First-principles data

Calculations on a T-phase (P42/nmc) Hf0.5Zr0.5O2 (101) film with 6 layers of metal ions and vacuum on both sides (indexed on a 3.6 × 3.6 × 5.2 Å cell, Hf and Zr in alternate planes, bare, doped with 1 La for Hf and 1 interstitial H per 45 Å² cell, dopants in the middle layers) with r²SCAN+rVV10 (remark: not checked against measurements; the doped film is only metastable) yield a ⟨ECoN⟩ of La of 7.8, an average La bond length of 2.439 Å, a mean QTAIM charge of La of 2.15 e, a minimum La–H distance of 2.99 Å and a mean bond-vector change far from the dopant atoms of 0.13 Å.
With r²SCAN+rVV10, we obtain for a T-phase (P42/nmc) ZrO2 (101) film with 6 layers of metal ions and vacuum on both sides (indices referred to a 3.6 × 3.6 × 5.2 Å cell, clean surfaces, 2 La substituting for Zr and 1 O vacancy per 45 Å² surface cell, dopants in the second cation layer from the surface) (remark: not checked against measurements; the doped film is only metastable) a ⟨ECoN⟩ of La of 7.7, an average La bond length of 2.428 Å, a mean QTAIM charge of La of 2.15 e, a La–La nearest-neighbour separation of 3.59 Å, a d_min(La–V_O) of 4.02 Å and a mean bond-vector change far from the dopant atoms of 0.04 Å.
With r²SCAN+rVV10, we obtain for a freestanding (100)-oriented HfO2 thin film 6 cation layers thick, cut from the ferroelectric orthorhombic Pca2_1 phase (lanthanum substituted for hafnium in the second cation layer, 2 La and 1 oxygen vacancy per 51 Å² (1×2) cell, bare surfaces, polar axis along c) (remark: not checked against measurements; includes a move of the O vacancy to the surface) a ⟨ECoN⟩ of La of 7.1, an average La bond length of 2.430 Å, a mean QTAIM charge of La of 2.15 e, a La–La nearest-neighbour separation of 4.81 Å, a d_min(La–V_O) of 3.76 Å and a mean bond-vector change far from the dopant atoms of 0.07 Å.